* CoRh3Sb4P4 [P1]: GGA-PBEsol (remark: doubtful) reciprocal of the direction-averaged inverse hole effective mass 0.393 m_e
* higher manganese silicide Mn4Si7, -0.8% [001] uniaxial strain: HISS (remark: doubtful) reciprocal of the direction-averaged inverse hole effective mass 1.529 m_e
* sodium lithium cobalt sulfide (NaLiCoS2) [Cm]: r²SCAN reciprocal of the direction-averaged inverse hole effective mass 1.317 m_e, VRH shear modulus G 28.10 GPa, Young's modulus E in the Hill approximation 69.84 GPa, maximum site-projected spin moment 2.378 μ_B, ν_H 0.243, longitudinal wave velocity of the polycrystalline aggregate 5.358 km/s
* TiSi3O8 [P2/m], under biaxial strain of +0.5% in the (001) plane: optB86b-vdW reciprocal of the direction-averaged inverse hole effective mass 1.551 m_e